r2SCAN gives Pd4SiP (110) (I4_1/amd, #141) (film 8.0 angstroms in thickness) a mean nearest-neighbour (NN) spacing of 2.411 angstrom, a separation of the film's two opposite outermost atomic planes of 6.103 angstrom and a minimum distance between any two atoms of 2.352 angstrom.